DFT results

crystal  space group  case  functional  remark  result
PbSn3Se4  Cmmm, No. 65  -  SG4  -  volume 26.4 Å³/atom
WPt3In2  P4/mmm, No. 123  -  DFT-HSE06  -  lowest optical phonon frequency at Γ (imaginary shown as negative) 38.43 cm⁻¹
CsCaP  P-62m  -  DFT-HSE06  doubtful: it includes the strain energy of another functional's geometry  ΔHf -0.17 eV atom⁻¹
ordered Cd0.5Mg0.5S0.25Se0.75  P3m1, No. 156  -  DFT (LDA)  without LO-TO splitting  top zone-centre optical mode 359 cm⁻¹
LaNbSe4  C2/c, No. 15  -  DFT-PBEsol  -  volume 25.7 Å³/atom
Ni4Au  C2/m, No. 12  at the lattice parameters of Pt4Au  DFT-r2SCAN  without LO-TO splitting  top zone-centre optical mode 212 cm⁻¹
AlB2P2Sb  P3m1, No. 156  -  DFT-HSE06  -  calculated Eg 0.99 eV
Cs2NaTlF6  Fm-3m, No. 225  -  DFT (LDA)  -  direction-averaged optical dielectric constant 2.508; directionally averaged long-wavelength refractive index 1.584; refractive index difference ne − no 0.000
ordered Hf0.5Zr0.5S1.5Te0.5  P3m1, No. 156  -  r²SCAN+rVV10  -  ΔHf -1.65 eV atom⁻¹
NbNi2  P6/mmm, No. 191  -  DFT-HSE06  -  ΔHf -0.03 eV atom⁻¹
V2Nb2CN  P3m1, No. 156  -  DFT-r2SCAN  -  crystallographic density Dx 7.055 g/cm3; ⟨dNN⟩ 2.076 Å; cell parameter a 3.014 Å; lattice constant c 9.386 Å; average distance from the V site to its 3 nearest neighbors 2.028 Å
Sr3Ca5As4  C2  -  PET-OMat-S (machine-learned potential)  -  volume 29.9 Å³/atom
ordered Sn0.5Si0.25Ge0.25Se2  P-1, No. 2  -  DFT (LDA)  -  volume 23.0 Å³/atom
TiMn2Ga  Fm-3m, No. 225  -  DFT-PBEsol  doubtful  lowest optical phonon frequency at Γ (imaginary shown as negative) 215.3 cm⁻¹
CaGeF6  Fm-3m, No. 225  at 4 GPa  DFT-PBEsol  -  lowest optical phonon frequency at Γ (imaginary shown as negative) -76.43 cm⁻¹; direction-averaged optical dielectric constant 1.939; directionally averaged long-wavelength refractive index 1.393; refractive index difference ne − no 0.000
Cs2Ga2Br3Cl3  P1  -  DFT-PBEsol  -  ΔHf -1.47 eV atom⁻¹
PbSnSSe  R-3m, No. 166  biaxial ε∥ = -3%, (0001) plane  DFT-r2SCAN  -  volume 26.1 Å³/atom
MgZrAuZn  F-43m  -  DFT-PBEsol  -  ΔHf -0.45 eV atom⁻¹
NaBiSe2  R-3m, No. 166  -  r²SCAN50  -  calculated minimum vertical band gap 3.861 eV
MoRh2Zn  I4/mmm, No. 139  -  DFT-r2SCAN  -  in-plane ρλ product 14.09 10⁻¹⁶ Ω m²; c-axis resistivity–mean free path product 12.60 10⁻¹⁶ Ω m²
Cs2CdSeS  Ima2, No. 46  -  DFT-HSE06  -  highest Γ-point phonon frequency of the simulation cell 244.5 cm⁻¹; ΔE_mix vs. Ibam Cs2CdS2 and Ibam Cs2CdSe2 3.011 meV per atom
GdCo2Ge2  I4/mmm, No. 139  -  DFT-PBEsol  not the ground state  lowest optical phonon frequency at Γ (imaginary shown as negative) 118.9 cm⁻¹
La4N3  I4/mmm, No. 139  -  SevenNet-0 (machine-learned potential)  -  G_Hill 29.71 GPa; VRH Young's modulus 80.18 GPa; single-crystal elastic constant C11 125.8 GPa; single-crystal elastic constant C12 77.04 GPa; single-crystal elastic constant C13 68.81 GPa; single-crystal elastic constant C33 119.2 GPa
rock-salt sodium bromide  Fm-3m, No. 225  [110] axis strained uniaxially by -1%  LDA+SOC  -  direction-averaged hole mass mh (harmonic mean) 0.967 m_0
ZnSnAsSb  I212121, No. 24  -  DFT-PBEsol  -  ΔHf -0.06 eV atom⁻¹
CaAuPtGe2  I-4m2, No. 119  -  DFT-HSE06  -  calculated Eg 0.00 eV
ordered CuIn0.5Ga0.5SeO  Fmm2, No. 42  -  DFT-PBEsol  without LO-TO splitting  top zone-centre optical mode 500 cm⁻¹
ordered CdS0.25Se0.5Te0.25  Cm, No. 8  -  DFT-HSE06  -  calculated Eg 1.30 eV
A15 trivanadium silicide  Pm-3n, No. 223  [111] axis strained uniaxially by -0.8%  MACE-MPA-0 (machine-learned potential)  -  E_strained − E_unstrained 0.497 meV per atom; uniaxial stress σ (positive in tension) -1.581 GPa
Ge3Si3C2  Pmm2  at 4.5 GPa  DFT-PBEsol  without LO-TO splitting  top zone-centre optical mode 636 cm⁻¹
Cs2Ga2BiAsO  Cm  -  DFT-HSE06  -  ΔHf -0.78 eV atom⁻¹
ordered AuGaS0.5Se1.5  C2, No. 5  -  DFT-PBEsol  -  volume 22.8 Å³/atom